Calculated properties

## NaInTe2 in I-42d, #122, light: 520, lifetime: 1, gap: HSE06, bands: semilocal
a photovoltaic cell's simulation (drift-diffusion, with HSE06's gap and AMSET on r²SCAN's bands) results
monochromatic cell efficiency η at 520 nm: 48.6 %
V_oc under 520 nm laser irradiation: 1.53 V
J_sc/P_in (520 nm laser): 374 mA/W
FF (laser, λ = 520 nm): 85 %

## In2B in P21/m, #11
r2SCAN meta-GGA results
density: 6.53 g/cm^3
cohesive energy E_c: 3.61 eV per atom
DOS at the Fermi level: 0.31 per eV per atom

## Cr2SiBi in C2/m, #12
r²SCAN+rVV10 results
net magnetization: 0.0 Bohr magnetons per atom

## Cr2Co4P3 in Pnma
r²SCAN+DMFT at 600 K with a fixed double counting, paramagnetic results
instantaneous local moment (DFT+DMFT): 2.66 μB
local magnetic moment at long times in dynamical mean-field theory: 1.88 μB

## Sc6Rh8Ir8Ge7 in Fm-3m, #225, (331)-oriented surface
r2SCAN meta-GGA results
γ_surf: 1.9 J m⁻²

## LaMo4Sb12 in Im-3, #204
r2SCAN meta-GGA results
density: 7.24 g/cm^3
energy relative to the most stable decomposition products: 153 meV/atom
cohesive energy E_c: 3.38 eV per atom
DOS at the Fermi level: 0.35 per eV per atom

## Co2IrBi in C2/m, #12
r²SCAN+rVV10 results
atomic volume: 17 Å³/atom

## CuIn2GeO6 in Amm2
r2SCAN meta-GGA results
remark: the magnetic order is undecided
net magnetization: 0.0 Bohr magnetons per atom

## ZrTa3Mn4 in Im-3m, #229
r2SCAN meta-GGA results
ΔE_f: 0.0 eV per atom

## Mn3WO6 in R3
r²SCAN+U results
density: 6.41 g/cm^3
energy relative to the most stable decomposition products: 9 meV/atom

## YTiO3 in Cc, #9
r²SCAN+U results
remark: not an altermagnet
transport spin polarization for the optimal current direction: 0.00 %
maximal altermagnetic spin-splitting energy: 0.00 eV
avg. altermagnetic splitting ΔE_avg: 0.000 eV

## Si3O4N2H2 in I-42m, #121
r²SCAN, of the electrons alone, at long wavelengths results
refractive index (RI): 1.467
Δn: 0.022